First-principles data

Task: estimate the r2SCAN-D4/SMD//B3LYP-D4 result for the aqueous GeF3-SnH3 + HF2⁻ reaction (Ge–Sn cleavage, GeSn cluster model) (associative attack at 1 molar etchant, with 3 more water molecules included explicitly) (remark: this method missed its lab check; the change with temperature is unreliable; B3LYP-D4 and ωB97M-V disagree, so the saddle may be misplaced).
Answer: log10 of the Eyring rate constant per bond (s⁻¹) at 80 °C and 1 M etchant -1.9

Task: estimate the rev-vdW-DF2 result for the elementary step CH3C(CH3)O* + * → CH3C(CH2)O* + H* on Mo(110).
Answer: C–H distance in the transition state, breaking bond 1.50 Å, magnitude of the TS imaginary frequency with the slab atoms held fixed 927 cm-1, net atomic Bader charges summed over the adsorbate in the transition state -1.03 e and ΔE_ZPE‡ for the forward reaction -0.13 eV

Task: estimate the ωB97X-D3(BJ) result for gaseous ScI⁺ (doublet, cation of: scandium monoiodide).
Answer: ZPE 0.021 eV and vibrational wavenumber in the harmonic approximation 333 cm-1

Task: estimate the rev-vdW-DF2//r2SCAN+rVV10 result for the reaction SiH2CH3* → SiH* + CH4(g) (elimination from an adsorbed fragment; the group's CH3 leaves with one of its own H atoms) at the two atoms of one dimer (Ge-SiH2CH3 and Ge-H) on otherwise H-covered Si(001)-2×1 (2.36 nm² cell) (remark: not checked against measurements).
Answer: ΔE_rxn (separated products) 1.58 eV, reaction energy to the adsorbed products, before desorption 1.47 eV and desorption energy of the gas-phase product 0.11 eV